r²SCAN run on SrHfO3 in Cmcm, #63 (remark: has imaginary modes; without LO-TO splitting) finished: ω_max(Γ) = 824 cm^-1
r2SCAN+rVV10 run on Ba5AuI5 in C2/m, #12 (remark: without LO-TO splitting) finished: ω_max(Γ) = 105 cm^-1
r²SCAN run on AlGeO3 in P-31m, #162 (remark: without LO-TO splitting) finished: ω_max(Γ) = 821 cm^-1
r²SCAN run on PbZrO3 in Imma (remark: has imaginary modes; without LO-TO splitting) finished: ω_max(Γ) = 776 cm^-1
r²SCAN run on Al2Ge2O7 in C2/m, #12 (remark: has imaginary modes; without LO-TO splitting) finished: ω_max(Γ) = 1138 cm^-1
r²SCAN run on EuHBr in P4/nmm, #129 (remark: without LO-TO splitting) finished: ω_max(Γ) = 936 cm^-1
r2SCAN+U run on Fe2(HPO3)F2 in Pnma, #62 (remark: without LO-TO splitting) finished: ω_max(Γ) = 2566 cm^-1
r2SCAN+U run on CaVF5 in C2/c, #15 (remark: without LO-TO splitting) finished: ω_max(Γ) = 604 cm^-1
PBEsol+U run on CuWO3F2 in P21/m, #11 (remark: without LO-TO splitting) finished: ω_max(Γ) = 1005 cm^-1
r2SCAN+U run on V5S8 in C2/m, #12 (remark: without LO-TO splitting) finished: ω_max(Γ) = 419 cm^-1
r²SCAN run on Pb2MgWO6 in Pnma, #62 (remark: without LO-TO splitting) finished: ω_max(Γ) = 859 cm^-1
r²SCAN run on CaGaNbO5 in C2/c, #15 (remark: has imaginary modes; without LO-TO splitting) finished: ω_max(Γ) = 884 cm^-1
r²SCAN run on Eu3(BO3)2 in C2/c, #15 (remark: without LO-TO splitting) finished: ω_max(Γ) = 1242 cm^-1
r²SCAN run on CaPd2F11 in I4/mcm, #140 (remark: has imaginary modes; without LO-TO splitting) finished: ω_max(Γ) = 698 cm^-1
r2SCAN+U run on bavsiite (BaVSi2O7) (remark: without LO-TO splitting) finished: ω_max(Γ) = 1120 cm^-1
r2SCAN+U run on MnGaIrO6 in C2/c, #15 (remark: without LO-TO splitting) finished: ω_max(Γ) = 687 cm^-1